We ran AM05 on AuTa (P4/nmm, tetragonal) (ε_[100] = -2.4%, uniaxial) and found that its DOS near E_F (about ±0.2 eV) is 0.792 states/eV per atom and its mean carrier speed at the Fermi energy is 4.953 10⁵ m/s.

We ran MS-PBEl on BaLi3 (Pmmm, orthorhombic) (in the unit cell of BaMg3) (remark: doubtful) and found that its DOS near E_F (about ±0.2 eV) is 0.786 states/eV per atom and its mean carrier speed at the Fermi energy is 3.891 10⁵ m/s.

We ran PBEsol on GeSSc (P4/nmm, tetragonal) and found that its DOS near E_F (about ±0.2 eV) is 0.317 states/eV per atom, its direction-averaged ω_p is 5.656 eV, its unscreened plasma energy in the basal plane is 6.823 eV, its Drude plasma energy ħω_p along the c axis is 1.693 eV, its directionally averaged resistivity–mean free path product is 14.47 10⁻¹⁶ Ω m² and its basal-plane ρλ is 10.26 10⁻¹⁶ Ω m².

We ran r2SCAN on HfV2S2Se4 (P3m1) and found that its DOS near E_F (about ±0.2 eV) is 0.394 states/eV per atom, its spin polarisation in the vicinity of the Fermi level is 80.87 % and its largest atomic spin magnetic moment is 1.349 μ_B.

When CaLaRh2 (P4/mmm) is calculated with HSE03+SOC (remark: doubtful), the DOS near E_F (about ±0.2 eV) is 0.409 states/eV per atom and the mean carrier speed at the Fermi energy is 5.177 10⁵ m/s.

When AgPd2W (P4/mmm, tetragonal) (under biaxial strain of +1.5% in the (001) plane, other dimensions fixed) is calculated with LDA+SOC, the DOS near E_F (about ±0.2 eV) is 0.489 states/eV per atom and the mean carrier speed at the Fermi energy is 5.200 10⁵ m/s.

We ran HSE06 on AsCu2 (Fm-3m, cubic) and found that its DOS near E_F (about ±0.2 eV) is 0.330 states/eV per atom and its mean carrier speed at the Fermi energy is 9.490 10⁵ m/s.

When CuGa2Ru (P4/mmm, tetragonal) (in the unit cell of RuIrGa2) is calculated with r2SCAN, the DOS near E_F (about ±0.2 eV) is 0.432 states/eV per atom.

When CMo3NTa (Imm2, orthorhombic) is calculated with HSEsol+SOC, the DOS near E_F (about ±0.2 eV) is 0.280 states/eV per atom.

When quaternary Heusler MnCoNiSn (F-43m) (-1% biaxial strain in the (001) plane) is calculated with HISS, the DOS near E_F (about ±0.2 eV) is 0.166 states/eV per atom, the spin polarisation in the vicinity of the Fermi level is 36.12 %, the largest atomic spin magnetic moment is 4.245 μ_B, the strain energy E_s is 1.209 meV/atom and the mean biaxial stress (tension positive) is -1.676 GPa.

When zirconium disilicide (ZrSi2) (Cmcm, orthorhombic) is calculated with HSE12s+SOC, the DOS near E_F (about ±0.2 eV) is 0.207 states/eV per atom.

We ran r2SCAN on CInMoTi (P-6m2, hexagonal) and found that its DOS near E_F (about ±0.2 eV) is 0.462 states/eV per atom.